Simulation summary

Task: estimate the HSE result for the Si–H complex ($\mathrm{Si_{N}}$–$\mathrm{H_{i}}$) in β-silicon nitride (charge +1, spin 1/2, on the N site with 3 Si at a mean 1.74 Å, about Cs symmetry, nucleus: N with 3 Si at 1.72 to 1.75 Å, 2.9 Å from the atom with the most spin, mean of 2 alike) (remark: this charge is never the stable one).
Answer: ¹⁴N Fermi contact hyperfine constant 7.02 MHz, b(¹⁴N) in A∥ = a + 2b 1.35 MHz, ¹⁴N nuclear quadrupole coupling constant -2.47 MHz, EFG asymmetry parameter η 0.32, Voronoi spin population of the atom 0.025 electrons and site-projected net spin of s character (PAW sphere) 0.003 electrons